DFT results

anatase (titanium(IV) oxide), shear strain of +4.5% between the [100] and [001] directions by r²SCAN => avg. NN distance rNN 1.930 Å, minimum first-shell distance around Ti 1.928 Å, maximum distance from Ti to its first-shell neighbors 1.991 Å
Mg2La2Cu2Si3Ge in C2, on the lattice of Mg2La2Ag2Si3Ge by r²SCAN => avg. NN distance rNN 2.691 Å, average nearest-neighbor distance at the 8-coordinate Cu site 2.851 Å
La4P3Pt4Sb in Imm2, lattice fixed to that of La4Pt4SbAs3 by r²SCAN => avg. NN distance rNN 2.725 Å, average nearest-neighbor distance at the 3-coordinate P site 2.512 Å
Al3Ga4P3Sb4 in R3m, shear strain of +4.5% between the [0001] and [1-100] directions by r²SCAN => avg. NN distance rNN 2.467 Å, minimum first-shell distance around Al 2.366 Å, maximum distance from Al to its first-shell neighbors 2.672 Å
Al2InN5Sc2 in C2/m, under biaxial strain of +2% in the (001) plane, other dimensions fixed by r²SCAN => avg. NN distance rNN 2.096 Å, minimum first-shell distance around N 2.044 Å, maximum distance from N to its first-shell neighbors 2.406 Å
Nb2TiAu2 in I4/mmm, on the lattice of Nb2VAu2 by r²SCAN => avg. NN distance rNN 2.788 Å, average nearest-neighbor distance at the 14-coordinate Ti site 2.971 Å
antiperovskite CSnY3, lattice fixed to that of Y3PbC by GGA-PBEsol => avg. NN distance rNN 2.629 Å, average nearest-neighbor distance at the 12-coordinate Sn site 3.434 Å
Hg4PbS4Se in R3m, lattice fixed to that of CdHg4S4Se by r²SCAN => avg. NN distance rNN 2.560 Å, average nearest-neighbor distance at the 4-coordinate Pb site 2.861 Å